DFT results

RhPtAl2 (Fm-3m) | DFT (PBEsol) (remark: without LO-TO splitting) | maximum zone-center phonon frequency (no LO-TO splitting) 318 cm⁻¹
LuCr2AlO6 (R3) | DFT (PBEsol) (remark: without LO-TO splitting) | maximum zone-center phonon frequency (no LO-TO splitting) 643 cm⁻¹
Co3Ni2AgIn2 (R3m) | SevenNet-0 (machine-learned potential) (remark: without LO-TO splitting) | maximum zone-center phonon frequency (no LO-TO splitting) 197 cm⁻¹
Al3P2As (P3m1), at 4 GPa | DFT (PBEsol) (remark: without LO-TO splitting) | maximum zone-center phonon frequency (no LO-TO splitting) 457 cm⁻¹
Ru6Ga5P (Immm) | PET-OMat-S (machine-learned potential) (remark: without LO-TO splitting) | maximum zone-center phonon frequency (no LO-TO splitting) 277 cm⁻¹
VAg6In (P4/mmm) | DFT (PBEsol) (remark: not the ground state; without LO-TO splitting) | maximum zone-center phonon frequency (no LO-TO splitting) 190 cm⁻¹
AgZn5 (Cmmm) | DFT-LDA (remark: without LO-TO splitting) | maximum zone-center phonon frequency (no LO-TO splitting) 234 cm⁻¹
ordered Cd0.8Zn0.2S (I-4m2) | BEEF-vdW (remark: without LO-TO splitting) | maximum zone-center phonon frequency (no LO-TO splitting) 288 cm⁻¹
CeRu2As2 (I4/mmm) | PET-OMat-S (machine-learned potential) (remark: without LO-TO splitting) | maximum zone-center phonon frequency (no LO-TO splitting) 265 cm⁻¹
Cr4NiGaS8 (F-43m) | MACE-MPA-0 (machine-learned potential) (remark: without LO-TO splitting) | maximum zone-center phonon frequency (no LO-TO splitting) 342 cm⁻¹
ordered Mg0.5Cd0.5CoTe2 (I-4m2) | MACE-MPA-0 (machine-learned potential) (remark: without LO-TO splitting) | maximum zone-center phonon frequency (no LO-TO splitting) 226 cm⁻¹
TiNi2 (Fd-3m) | DFT (PBEsol) (remark: without LO-TO splitting) | maximum zone-center phonon frequency (no LO-TO splitting) 419 cm⁻¹
AuInSe2 (R-3m) | vdW-DF2 (remark: without LO-TO splitting) | maximum zone-center phonon frequency (no LO-TO splitting) 210 cm⁻¹
W2NbS5Te (P3m1) | rVV10 (remark: without LO-TO splitting) | maximum zone-center phonon frequency (no LO-TO splitting) 398 cm⁻¹
NbPt2 (Fd-3m) | HSE12 (remark: without LO-TO splitting) | maximum zone-center phonon frequency (no LO-TO splitting) 308 cm⁻¹
Pt3Ni2CuAl6 (Cmmm) | PET-OMat-S (machine-learned potential) (remark: without LO-TO splitting) | maximum zone-center phonon frequency (no LO-TO splitting) 382 cm⁻¹
B2PAs (R3m), +1.2% biaxial strain in the (10-10) plane | DFT (PBEsol) (remark: without LO-TO splitting) | maximum zone-center phonon frequency (no LO-TO splitting) 751 cm⁻¹
Sn2GeSSe5 (P3m1) | DFT-LDA (remark: without LO-TO splitting) | maximum zone-center phonon frequency (no LO-TO splitting) 311 cm⁻¹
Ca3LaPd4 (P4/mmm) | MACE-MPA-0 (machine-learned potential) (remark: without LO-TO splitting) | maximum zone-center phonon frequency (no LO-TO splitting) 203 cm⁻¹
La2CuAu3In4 (P-4m2) | PET-MAD-S 1.6 (machine-learned potential) (remark: without LO-TO splitting) | maximum zone-center phonon frequency (no LO-TO splitting) 191 cm⁻¹
hexagonal hafnium diboride, under uniaxial strain of +3% in the [0001] direction | DFT-LDA (remark: without LO-TO splitting) | maximum zone-center phonon frequency (no LO-TO splitting) 852 cm⁻¹
Mo2CoAg (Pmm2) | EAM (force field) (remark: without LO-TO splitting) | maximum zone-center phonon frequency (no LO-TO splitting) 210 cm⁻¹
ordered PbMg0.5Zn0.5Te2 (Pm) | DFT (PBEsol) (remark: without LO-TO splitting) | maximum zone-center phonon frequency (no LO-TO splitting) 266 cm⁻¹
Mg3LaHf2 (P4/mmm) | DFT (PBEsol) (remark: without LO-TO splitting) | maximum zone-center phonon frequency (no LO-TO splitting) 254 cm⁻¹
Li9BiSb2 (Immm), +1.5% biaxial strain parallel to (001), zero out-of-plane strain | DFT (PBEsol) (remark: without LO-TO splitting) | maximum zone-center phonon frequency (no LO-TO splitting) 390 cm⁻¹
VTaCSe2 (P3m1) | rVV10 (remark: without LO-TO splitting) | maximum zone-center phonon frequency (no LO-TO splitting) 559 cm⁻¹
FePd6Ni (P4/mmm) | EAM (force field) (remark: without LO-TO splitting) | maximum zone-center phonon frequency (no LO-TO splitting) 228 cm⁻¹
ScNbP2 (P4/mmm) | PET-OMAD-S (machine-learned potential) (remark: without LO-TO splitting) | maximum zone-center phonon frequency (no LO-TO splitting) 379 cm⁻¹
ordered In0.25Al0.75Sb0.25As0.75 (Pmm2) | MACE-MPA-0 (machine-learned potential) (remark: without LO-TO splitting) | maximum zone-center phonon frequency (no LO-TO splitting) 327 cm⁻¹
Sc5HfAg4 (P4/mmm) | PET-OMat-S (machine-learned potential) (remark: without LO-TO splitting) | maximum zone-center phonon frequency (no LO-TO splitting) 196 cm⁻¹
YRhH6 (R-3m) | PET-OMat-S (machine-learned potential) (remark: without LO-TO splitting) | maximum zone-center phonon frequency (no LO-TO splitting) 2015 cm⁻¹
LiRhSe2 (R-3m) | DFT-LDA (remark: without LO-TO splitting) | maximum zone-center phonon frequency (no LO-TO splitting) 242 cm⁻¹